Formula  Symmetry  System  Functional  Remark  Defect formation energy [eV]
thortveitite-type indium disilicate  -  neutral interstitial copper atom, 33-atom simulation cell, with respect to the elemental phases  SevenNet-l3i5 (machine-learned potential)  -  2.82
ordered Ba0.5Sr0.5Cd2P2  C2/m  neutral interstitial copper atom, 30-atom simulation cell, with respect to the elemental phases  r2SCAN  -  1.89
α-NaFeO2-type SrHfN2  -  neutral strontium interstitial, 28-atom simulation cell, with respect to the elemental phases  RPBE  doubtful: it includes the strain energy of another functional's geometry  10.28
Tl3AsSe3 (thallium arsenic selenide)  R3m  neutral selenium vacancy, 28-atom simulation cell, with respect to the elemental phases  PET-OMat-S (machine-learned potential)  -  1.33
ordered GaSe0.5S0.5  P-3m1  neutral interstitial lithium atom, 48-atom simulation cell, with respect to the elemental phases  LDA  doubtful: it includes the strain energy of another functional's geometry  -0.43
Zr2N2O  P2_1/m  neutral oxygen vacancy, 40-atom simulation cell, with respect to the elemental phases  r²SCAN+rVV10  doubtful  4.95
ordered BaZr0.5Ti0.5O3  Amm2  neutral zirconium on the barium site, 30-atom simulation cell, with respect to the elemental phases  SevenNet-0 (machine-learned potential)  -  2.50
WS2 (tungsten disulphide)  -  neutral tungsten vacancy in a sheet, supercell of 36 atoms, under tungsten-rich conditions  PBEsol  -  7.08
Ga6AlAs6Sb  P1  neutral antimony on the gallium site (site 3 of 6), 28-atom simulation cell, with respect to the elemental phases  PBEsol  doubtful  2.21
BaNb2V2O11  R-3m  neutral Li interstitial, 32-atom cell, from the pure elements  PBE  -  -0.85
Mo5As4  I4/m  neutral arsenic vacancy, supercell of 27 atoms, under molybdenum-rich conditions  r2SCAN  -  2.31
Mg3Sb2P4  P-43m  neutral Mg vacancy, 36-atom cell, from the pure elements  PBEsol  -  2.09